PBE+U run on Cs2NiF5 [C2/m] finished: lattice constant a = 14.55 Å, lattice constant b = 6.070 Å, lattice constant c = 7.931 Å, β of the conventional cell = 117.5 °
MACE-MPA-0 (machine-learned potential) run on Ge3Si5 [Cmm2] finished: lowest optical phonon at the zone centre (negative if imaginary) = 106.0 cm⁻¹
GGA-PBE run on fcc Mo finished: density of states within about 0.2 eV of the Fermi level = 1.289 states/eV per atom, mean Fermi velocity = 5.288 10⁵ m/s
GGA-PBE run on CaMgNH [I4_1md], (100) biaxial strain, ε = +1.5% finished: volume = 14 Å³ per atom